First-principles data

Within MACE-MPA-0 (machine-learned potential), orthorhombic Cu<sub>3</sub>AsS<sub>4</sub> ((100) in-plane biaxial strain of +1%) is found to have a strain energy of 1.292 meV per atom and an average in-plane normal stress (+ tensile, − compressive) of 1.111 GPa.
Within PBEsol, delafossite CuAlO<sub>2</sub> (space group R-3m, rhombohedral) (+1.6% axial strain along [11-20] at fixed cross-section) is found to have a strain energy of 2.289 meV per atom and an axial stress under uniaxial loading (tensile positive) of 4.539 GPa.
Within PET-OMat-S (machine-learned potential), CaMg<sub>2</sub>P<sub>2</sub> (space group P-3m1, trigonal) (-3.6% [0001] uniaxial strain) is found to have a strain energy of 7.570 meV per atom and an axial stress under uniaxial loading (tensile positive) of -3.020 GPa.
zinc-blende GaN (space group F-43m, cubic) ((110) in-plane biaxial strain of -2%) was studied in r2SCAN, where its strain energy equals 12.74 meV per atom and its average in-plane normal stress (+ tensile, − compressive) equals -8.842 GPa.
ilmenite-type MgGeO3 (space group R-3) (-0.5% uniaxial strain along [0001]) was studied in PBEsol, where its strain energy equals 0.251 meV per atom and its axial stress under uniaxial loading (tensile positive) equals -1.320 GPa.
Within PBEsol, Ag2Ga2SeSTe2 (space group C2) (+1% biaxial strain in the (001) plane, other dimensions held) is found to have a strain energy of 1.770 meV per atom and an average in-plane normal stress (+ tensile, − compressive) of 1.088 GPa.
Zr2TaNbO8F2 (space group P2) (+2.25% biaxial strain in the (001) plane, other dimensions held) was studied in r²SCAN+D3(BJ)-ATM, where its strain energy equals 15.81 meV per atom and its average in-plane normal stress (+ tensile, − compressive) equals 7.974 GPa.
Within vdW-DF2, Si (space group Ia-3, cubic) ((001) in-plane biaxial strain of -1.6%) is found to have a strain energy of 6.143 meV per atom and an average in-plane normal stress (+ tensile, − compressive) of -3.079 GPa.
Within AM05, SrZnCdF<sub>6</sub> (space group P312, trigonal) ((0001) in-plane biaxial strain of +2%) is found to have a strain energy of 2.968 meV per atom and an average in-plane normal stress (+ tensile, − compressive) of 1.564 GPa.
ScNbO4 (space group Cmc21) (+1.6% biaxial strain in the (001) plane) was studied in r2SCAN, where its strain energy equals 5.494 meV per atom and its average in-plane normal stress (+ tensile, − compressive) equals 4.270 GPa.
K2Cd2OSe2 (space group C2/m) (-1.5% biaxial strain in the (010) plane) was studied in r2SCAN, where its strain energy equals 2.009 meV per atom and its average in-plane normal stress (+ tensile, − compressive) equals -0.858 GPa.
Ba3In2O6 (space group I4/mmm) (+4.5% shear strain between [110] and [001]) was studied in PET-MAD-S 1.6 (machine-learned potential), where its strain energy equals 4.758 meV per atom and its shear stress σ<sub>s</sub> equals 1.951 GPa.
In<sub>7</sub>Sn<sub>2</sub> (space group P-31m, trigonal) (+1.6% (11-20) biaxial strain, out-of-plane dimension fixed) was studied in r2SCAN, where its strain energy equals 3.833 meV per atom and its average in-plane normal stress (+ tensile, − compressive) equals 1.452 GPa.
NaHf<sub>2</sub>N<sub>3</sub> (space group P-3m1, trigonal) ((0001) in-plane biaxial strain of +0.5%) was studied in PBEsol, where its strain energy equals 0.808 meV per atom and its average in-plane normal stress (+ tensile, − compressive) equals 2.364 GPa.
Within r²SCAN+D3(BJ), laitakarite (Bi<sub>4</sub>Se<sub>3</sub>) (space group R-3m, rhombohedral) (+3% (0001) biaxial strain, out-of-plane dimension fixed) is found to have a strain energy of 17.48 meV per atom and an average in-plane normal stress (+ tensile, − compressive) of 2.858 GPa.
Sn<sub>3</sub>S<sub>5</sub>Se (space group P31m, trigonal) (+1.5% (0001) biaxial strain, out-of-plane dimension fixed) was studied in PET-OMAD-S+D3(BJ) (machine-learned potential), where its strain energy equals 4.762 meV per atom and its average in-plane normal stress (+ tensile, − compressive) equals 2.290 GPa.
AuGeTe<sub>4</sub> (space group C2/m, monoclinic) (+2.4% (010) biaxial strain, out-of-plane dimension fixed) was studied in MACE-MPA-0 (machine-learned potential), where its strain energy equals 4.737 meV per atom and its average in-plane normal stress (+ tensile, − compressive) equals 0.828 GPa.
Within r2SCAN, CsPdBr<sub>3</sub> (space group C2/m, monoclinic) (+4.5% (100) biaxial strain, out-of-plane dimension fixed) is found to have a strain energy of 8.178 meV per atom and an average in-plane normal stress (+ tensile, − compressive) of 0.665 GPa.
Within PET-MAD-S 1.6+D3(BJ) (machine-learned potential), HfO2 (space group P42/nmc) (-1.2% biaxial strain in the (100) plane) is found to have a strain energy of 3.109 meV per atom and an average in-plane normal stress (+ tensile, − compressive) of -3.968 GPa.
tetragonal PbO (+0.8% [100] uniaxial strain) was studied in LDA, where its strain energy equals 0.043 meV per atom and its axial stress under uniaxial loading (tensile positive) equals 0.084 GPa.
MgCd<sub>2</sub>O<sub>3</sub> (space group P-3m1, trigonal) ((0001) in-plane biaxial strain of +1.5%) was studied in PBEsol, where its strain energy equals 3.618 meV per atom and its average in-plane normal stress (+ tensile, − compressive) equals 3.397 GPa.
Within r2SCAN, PbCdSn2Se4 (space group Pmmm) (+3.38% shear strain between [100] and [010]) is found to have a strain energy of 1.435 meV per atom and a shear stress σ<sub>s</sub> of 0.538 GPa.
Within PBEsol, YSc<sub>2</sub>InN<sub>4</sub> (space group Pmm2, orthorhombic) ((010) in-plane biaxial strain of -2%) is found to have a strain energy of 13.14 meV per atom and an average in-plane normal stress (+ tensile, − compressive) of -8.790 GPa.
Within r2SCAN, BaCa<sub>2</sub>SeO<sub>6</sub> (space group R-3, rhombohedral) ((0001) in-plane biaxial strain of -1%) is found to have a strain energy of 2.223 meV per atom and an average in-plane normal stress (+ tensile, − compressive) of -2.538 GPa.
Within LDA, Al2PSb (space group R3m) (+2.4% biaxial strain in the (0001) plane, other dimensions held) is found to have a strain energy of 13.15 meV per atom and an average in-plane normal stress (+ tensile, − compressive) of 3.588 GPa.
Within mBEEF, B3 ZnO (+1.2% [001] uniaxial strain) is found to have a strain energy of -0.327 meV per atom and an axial stress under uniaxial loading (tensile positive) of -0.780 GPa.
BaPb2V6O18 (space group C2) (+4.5% shear strain between [001] and [010]) was studied in PET-OMAD-S+D3(BJ) (machine-learned potential), where its strain energy equals 1.930 meV per atom and its shear stress σ<sub>s</sub> equals 0.943 GPa.
CaF2-type NiSi<sub>2</sub> (+2% [110] uniaxial strain) was studied in MACE-MPA-0 (machine-learned potential), where its strain energy equals 2.275 meV per atom and its axial stress under uniaxial loading (tensile positive) equals 2.702 GPa.
Li3MoO3F3 (space group R3) (+2% biaxial strain in the (0001) plane, other dimensions held) was studied in PET-MAD-S 1.6+D3(BJ) (machine-learned potential), where its strain energy equals 4.037 meV per atom and its average in-plane normal stress (+ tensile, − compressive) equals 3.034 GPa.
Within PET-OMat-S (machine-learned potential), Si2CGe (space group I-42d) (-2.25% biaxial strain in the (001) plane) is found to have a strain energy of 11.57 meV per atom and an average in-plane normal stress (+ tensile, − compressive) of -5.561 GPa.
ordered In<sub>0.8</sub>Al<sub>0.2</sub>P<sub>0.8</sub>As<sub>0.2</sub> (space group Imm2, orthorhombic) ((010) in-plane biaxial strain of +3%) was studied in r2SCAN, where its strain energy equals 19.12 meV per atom and its average in-plane normal stress (+ tensile, − compressive) equals 3.947 GPa.
Within PBEsol, ordered In<sub>0.25</sub>Ga<sub>0.75</sub>P<sub>0.5</sub>Sb<sub>0.5</sub> (space group P-4m2, tetragonal) (-3% (001) biaxial strain, out-of-plane dimension fixed) is found to have a strain energy of 21.30 meV per atom and an average in-plane normal stress (+ tensile, − compressive) of -4.803 GPa.